Computed values

- TlNbOBr4 (space group C2): r²SCAN+rVV10 shifted to the HSE06 gap refractive index at long wavelengths 2.36, electronic permittivity 5.59, refractive index at 589 nm 2.78, birefringence at long wavelengths 0.298, birefringence at 589 nm 0.857, onset of direct absorption at 1 per μm 2.13 eV
- trigonal rubidium calcium bismuth iodide RbCaBiI6 (space group P312): r²SCAN shifted to the HSE06 gap+SOC refractive index at long wavelengths 2.15, electronic permittivity 4.63, refractive index at 589 nm 2.42, birefringence at long wavelengths 0.025, birefringence at 589 nm 0.059, onset of direct absorption at 1 per μm 2.49 eV
- TlCu2TaS4 (space group Ama2): r²SCAN shifted to the HSE06 gap refractive index at long wavelengths 2.49, electronic permittivity 6.22, refractive index at 589 nm 2.68, birefringence at long wavelengths 0.110, birefringence at 589 nm 0.126, Abbe number 9.1
- BiSF (space group P63mc): r²SCAN shifted to the HSE06 gap refractive index at long wavelengths 2.59, electronic permittivity 6.73, refractive index at 589 nm 2.82, birefringence at long wavelengths 0.089, birefringence at 589 nm 0.189, onset of direct absorption at 1 per μm 2.69 eV
- orthorhombic Br3Cu3P4S3 (space group Pnma): r²SCAN shifted to the HSE06 gap refractive index at long wavelengths 2.33, electronic permittivity 5.43, refractive index at 589 nm 2.47, birefringence at long wavelengths 0.174, birefringence at 589 nm 0.220, onset of direct absorption at 1 per μm 3.06 eV
- monoclinic H3SeTl (space group P2_1/c): r²SCAN+rVV10 shifted to the HSE06 gap refractive index at long wavelengths 2.31, electronic permittivity 5.32, refractive index at 589 nm 2.51, birefringence at long wavelengths 0.089, birefringence at 589 nm 0.122, Abbe number 7.9
- orthorhombic strontium lead hafnium oxide SrPbHf2O6 (space group Imm2): r²SCAN shifted to the HSE06 gap+SOC refractive index at long wavelengths 2.19, electronic permittivity 4.79, refractive index at 589 nm 2.26, birefringence at long wavelengths 0.013, birefringence at 589 nm 0.013, Abbe number 24
- triclinic C8H13CuN5O7 (space group P-1): r²SCAN+rVV10 shifted to the HSE06 gap refractive index at long wavelengths 1.69, electronic permittivity 2.85, refractive index at 589 nm 1.72, birefringence at long wavelengths 0.328, birefringence at 589 nm 0.358, Abbe number 33